Simulation summary

Formula	Case	Theory	Remark	net Bader charge of the reacting Si atom at the TS [e]	net Bader charge of the reacting Mo atom at the TS [e]
amorphous SiO2 with 4.1 OH per nm²	reaction O-[C4H12NSi]* + MoO2Br2 → O-MoOBr2(O[C4H12NSi])* at a full inhibitor layer of bis(dimethylamino)dimethylsilane (bound by SiMe2(NMe2)2 + H* → SiC4H12N* + C2H7N; 2.1 per nm²), 1.45 nm² cell	r2SCAN+rVV10	one patch of a glass that a learned potential made; the slab has a lower form	3.11	2.16